NbS2, sheet
functional: GGA-PBEsol
work function Φ: 6.11 eV